DFT results

We ran r²SCAN on Sn5Ge4Pb3 in Cm, #8 and found that its mean bond length between the Pb site and its 4 nearest neighbours is 2.829 angstrom.
When Pb2Zn2Se3Te in C2, #5 is calculated with GGA-PBEsol, the mean bond length between the Pb site and its 4 nearest neighbours is 2.988 angstrom.
We ran r²SCAN on PbSi2Ge2 in Cm, #8 and found that its mean bond length between the Pb site and its 4 nearest neighbours is 2.673 angstrom.
We ran r²SCAN on Pb4GeSn3 in P2 and found that its mean bond length between the Pb site and its 4 nearest neighbours is 2.928 angstrom.
When Pb5Si3 in Pm, #6 is calculated with r²SCAN, the mean bond length between the Pb site and its 4 nearest neighbours is 2.806 angstrom.
We ran r²SCAN on Cu2CdPbSTe3 in Cm and found that its mean bond length between the Pb site and its 4 nearest neighbours is 2.850 angstrom.
We ran HSE on Cd2Pb2SeS3 in C2, #5 and found that its mean bond length between the Pb site and its 4 nearest neighbours is 2.943 angstrom.
We ran r²SCAN on Pb2Si3 in C2/m and found that its mean bond length between the Pb site and its 4 nearest neighbours is 2.766 angstrom.
We ran r²SCAN on Pb3ZnSeTe3 in Pm and found that its mean bond length between the Pb site and its 4 nearest neighbours is 3.146 angstrom.